First-principles data

a vacuum-separated ZrO2 (100) slab containing 6 cation planes and constructed from the non-centrosymmetric orthorhombic structure (space group Pca2_1) (polar axis c, 1×2 cell, bare, doped with 1 Ti for Zr per 51 Å² cell, dopants in the second cation layer) was studied in LDA on r2SCAN+rVV10 geometries (remark: not checked against measurements; the doped film is only metastable), where its solution energy (taking up rutile TiO2 and giving off monoclinic ZrO2) equals 0.107 eV per Ti and its change on doping in the vacuum-level step (face near the dopants minus far face) equals -0.02 eV.